## ZrCuAl (space group Imma, orthorhombic), -3% uniaxial strain parallel to [010]
r²SCAN results
longest distance from Cu to its first shell of neighbours: 2.575 Å
mean transverse strain: 0.631 %

## Cd5Cu (space group Cmmm, orthorhombic), at p = 4 GPa
r²SCAN results
longest distance from Cu to its first shell of neighbours: 2.988 Å
change in volume: -5.167 %

## Cu2Sn2Te3 (space group P2_1/c, monoclinic), at p = 4 GPa
GGA-PBEsol results
longest distance from Cu to its first shell of neighbours: 2.847 Å
change in volume: -7.728 %

## thortveitite-type Cu2As2O7, -1.6% uniaxial strain parallel to [001]
r²SCAN results
longest distance from Cu to its first shell of neighbours: 1.983 Å
mean transverse strain: 0.551 %

## SrCuO2 (space group Cmcm)
r²SCAN results
longest distance from Cu to its first shell of neighbours: 1.968 Å

## Ag2AuCu5 (space group Amm2, orthorhombic), at p = 5 GPa
r²SCAN results
longest distance from Cu to its first shell of neighbours: 2.735 Å
change in volume: -3.165 %

## Au7AgCuSn3 (space group Imm2, orthorhombic), -1.2% uniaxial strain parallel to [010]
r²SCAN results
longest distance from Cu to its first shell of neighbours: 2.970 Å
mean transverse strain: 0.521 %

## Co3Ag2Cu2 (space group Cm, monoclinic), at p = 10 GPa
GGA-PBEsol results
longest distance from Cu to its first shell of neighbours: 3.383 Å
change in volume: -5.407 %

## Cu2Se3 (space group Cmcm, orthorhombic), under biaxial strain of +1.6% in the (010) plane
r2SCAN+rVV10 results
longest distance from Cu to its first shell of neighbours: 2.683 Å
strain normal to the (010) plane: -1.920 %